Calculated properties

1. oxygen vacancy near the a-Al2O3/β-Ga2O3(-201) interface, 6.0 Å into the β-Ga2O3 layer from interface 1, site with 4 gallium neighbours: r2SCAN (remark: one site in one model; the same calculation in HSE06 missed its lab check) thermodynamic transition level ε(+2/0) relative to the β-Ga2O3 VBM 2.28 eV